First-principles data

ωB97M-V//r2SCAN+rVV10 gives the reaction F* + HfCl4 → Cl* + HfFCl3 at a full inhibitor layer of aniline (bound by aniline → aniline*; 3.3 per nm²), less one molecule per cell, on amorphous HfO2 with a surface F density of 6.7 nm⁻² (1.19 nm² cell) (remark: not checked against measurements; one patch of a glass that a learned potential made; the slab has a lower form) a TS energy relative to separated reactants of -1.51 eV, an activation energy Ea referenced to the adsorbed state of 0.03 eV, a shift of the transition-state energy by the inhibitor, inhibited less uninhibited surface, each at its best site of -0.37 eV, a reaction energy with the products still adsorbed, referenced to the separated reactants of -2.48 eV and a net reaction energy with reactants and products at infinite separation of -0.17 eV.
HSE06-D3(BJ)//r2SCAN+rVV10 predicts that the reaction O-[C10H23Si]* + HfCp(NMe2)3 → O-Hf(C5H5)(NMe2)2* + [C10H23Si]NMe2 (HfCp(NMe2)3 = (cyclopentadienyl)tris(dimethylamido)hafnium) at a full inhibitor layer of (dimethylamino)dimethyl(octyl)silane (bound by SiMe2(nOct)(NMe2) + H* → SiC10H23* + C2H7N; 2.8 per nm²), less one molecule per cell, on a-SiO2 slab with 4.1 surface OH per nm² (1.45 nm² cell) (remark: not checked against measurements; one patch of a glass that a learned potential made; the reference layer relaxed to a lower form; the slab has a lower form) has a TS energy relative to separated reactants of 2.20 eV, an activation energy Ea referenced to the adsorbed state of 3.09 eV, a reaction energy with the products still adsorbed, referenced to the separated reactants of 0.98 eV and a net reaction energy with reactants and products at infinite separation of 0.02 eV.
rev-vdW-DF2//r2SCAN+rVV10 gives the reaction Zr(NMe2)4 → Zr(NMe2)3* + NMe2* (Zr(NMe2)4 = tetrakis(dimethylamido)zirconium) at a full inhibitor layer of aniline (bound by aniline → C6H6N* + ½ H2; 2.7 per nm²) on bare W(110) (1.48 nm² cell) (remark: not checked against measurements; an unconfirmed saddle) a TS energy relative to separated reactants of 1.32 eV, an activation energy Ea referenced to the adsorbed state of 2.17 eV and a shift of the transition-state energy by the inhibitor, inhibited less uninhibited surface, each at its best site of 4.48 eV.
transition-state theory on optB88-vdW//r2SCAN+rVV10 predicts that the reaction ZrCl4 → ZrCl3* + Cl* at a full inhibitor layer of butanethiol (bound by BuSH → C4H9S* + ½ H2; 5.6 per nm²) on clean (100) surface of TiN (1.78 nm² cell, gas at 10 Pa) (remark: not checked against measurements; from a constrained structure, not a true saddle; other bonds change too; the inhibitors move aside, over an unknown barrier; the reference layer relaxed to a lower form; the top is only an upper limit; the top may be a constrained point on the way into the layer; with estimated vibrations) has a log10(net TOF / s⁻¹) at 150 °C, without competing reactions of -32.7, a log10(net TOF / s⁻¹) at 250 °C, without competing reactions of -26.6 and a log10(net TOF / s⁻¹) at 350 °C, without competing reactions of -22.5.
RPBE//r2SCAN+rVV10 gives the reaction C3H8ClSi* + H2O → SiMe3Cl + OH* at a full inhibitor layer of chlorotrimethylsilane (bound by SiMe3Cl → SiC3H8Cl* + ½ H2; 2.5 per nm²) on Ru(0001) (clean surface) (1.57 nm² cell) (remark: r2SCAN+rVV10 missed its lab check on layers' densities and losses; other bonds change too; some of the layer's molecules broke further as it was packed) a reaction energy with the products still adsorbed, referenced to the separated reactants of -0.49 eV, a net reaction energy with reactants and products at infinite separation of -1.15 eV and a desorption energy of the gaseous by-product of -0.66 eV.